Calculated properties

Formula, Symmetry, Method, Calculated band gap [eV]
YbLu2F8, #8, DFT-HSE06, 3.24